{"compound": "magnesium niobate", "space_group": "C2/m", "method": "PBEsol+U", "remark": "doubtful", "hole mass (harmonic mean over directions) [m_e]": 2.566}